Computed values

PhSH adsorbed on amorphous SiO2 with 2.1 OSiMe3 and 2.1 OH per nm², not dissociated, surface concentration 0.69E14 cm-2 by r2SCAN+rVV10 (remark: not checked against measurements; one small patch, and a learned potential made the glass) -> binding energy to the surface (negative if bound) -0.62 eV